DFT results

When interstitial Ru in cubic BAs (F-43m) (with the pure elements as reservoirs) is calculated with rev-vdW-DF2 with HSE06 band edges (remark: a lower state may be missing; not checked against measurements), the formation energy with Fermi level in mid gap is 5.11 eV and the most stable charge with Fermi level in mid gap is 0.00 e.

We ran r2SCAN with HSE06 band edges on a substitutional arsenic impurity at the germanium site in argutite (germania) (with the pure elements as reservoirs) (remark: not checked against measurements) and found that its formation energy with Fermi level in mid gap is 1.62 eV and its most stable charge with Fermi level in mid gap is 1 e.

When a substitutional zirconium impurity at the magnesium site in rock-salt magnesium oxide (with the pure elements as reservoirs) is calculated with r2SCAN with HSE06 band edges (remark: not checked against measurements), the formation energy with Fermi level in mid gap is -0.32 eV and the most stable charge with Fermi level in mid gap is 2 e.

When Ta on Sr's site in cubic SrTiO3 (Pm-3m) (with the pure elements as reservoirs) is calculated with HSE (remark: a hybrid suits this metal reservoir poorly; not checked against measurements), the formation energy with Fermi level in mid gap is -0.78 eV, the most stable charge with Fermi level in mid gap is 3 e and the formation energy with Fermi level at valence band top (charge +3) is -5.78 eV.

We ran r2SCAN with HSE06 band edges on a substitutional ruthenium impurity at the hafnium site in hafnia (HfO2) (No. 29) (with the pure elements as reservoirs) (remark: not checked against measurements) and found that its formation energy with Fermi level in mid gap is 9.11 eV and its most stable charge with Fermi level in mid gap is -1 e.

When a substitutional boron impurity at the silicon site in zinc-blende Ge0.5Si0.5 (with the pure elements as reservoirs) is calculated with rev-vdW-DF2 with HSE06 band edges (remark: not checked against measurements), the formation energy with Fermi level in mid gap is 0.46 eV and the most stable charge with Fermi level in mid gap is -1 e.

We ran HSE on interstitial C in zinc-blende GaAs (F-43m) (with the pure elements as reservoirs) (remark: a lower state may be missing; not checked against measurements) and found that its formation energy with Fermi level in mid gap is 5.12 eV, its most stable charge with Fermi level in mid gap is 0.00 e, its formation energy with Fermi level at valence band top (charge +1) is 4.57 eV, its formation energy with Fermi level at valence band top (charge 0) is 5.12 eV and its formation energy with Fermi level at valence band top (charge -1) is 6.17 eV.

We ran r2SCAN with HSE06 band edges on a substitutional germanium impurity at the tantalum site in ferroelectric lithium tantalate (No. 161) (with the pure elements as reservoirs) (remark: not checked against measurements) and found that its formation energy with Fermi level in mid gap is 5.83 eV and its most stable charge with Fermi level in mid gap is -1 e.

When Mg on In's site in bixbyite In2O3 (Ia-3) (on the 24d site with 6 O neighbours at a mean 2.19 Å, with the pure elements as reservoirs) is calculated with r2SCAN with HSE06 band edges (remark: not checked against measurements), the formation energy with Fermi level in mid gap is -0.10 eV and the most stable charge with Fermi level in mid gap is -1 e.

We ran HSE on a substitutional molybdenum impurity at the tin site in romarchite (tin monoxide) (with the pure elements as reservoirs) (remark: an unsure finite-size correction; a hybrid suits this metal reservoir poorly; not checked against measurements) and found that its formation energy with Fermi level in mid gap is 1.61 eV, its most stable charge with Fermi level in mid gap is 0.00 e, its formation energy with Fermi level at valence band top (charge +1) is 1.51 eV and its formation energy with Fermi level at valence band top (charge 0) is 1.61 eV.

When a carbon interstitial defect in rhombohedral bismuth telluride (No. 166) (with the pure elements as reservoirs) is calculated with HSE (remark: a lower state may be missing; not checked against measurements), the formation energy with Fermi level in mid gap is 4.55 eV, the most stable charge with Fermi level in mid gap is -2 e, the formation energy with Fermi level at valence band top (charge +4) is 3.60 eV, the formation energy with Fermi level at valence band top (charge +3) is 3.79 eV, the formation energy with Fermi level at valence band top (charge +2) is 4.02 eV and the formation energy with Fermi level at valence band top (charge -2) is 5.38 eV.

We ran r2SCAN with HSE06 band edges on a substitutional gold impurity at the silicon site in beta-silicon nitride (No. 176) (with the pure elements as reservoirs) (remark: not converged with the cell's size; not checked against measurements) and found that its formation energy with Fermi level in mid gap is 9.06 eV and its most stable charge with Fermi level in mid gap is -2 e.